DFT results

| formula | functional | result |
|---|---|---|
| Σ3 (112)[1-10] symmetric tilt grain boundary in CsCl-type NiAl | r2SCAN | minimum Al-Al distance 2.61 Å; shortest Al-Ni contact 2.43 Å; minimum Ni-Ni distance 2.52 Å |
| Σ33 (714)[11-2] symmetric tilt grain boundary in CsCl-type IrAl | r2SCAN | minimum Al-Al distance 2.61 Å; shortest Al-Ir contact 2.40 Å; minimum Ir-Ir distance 2.61 Å |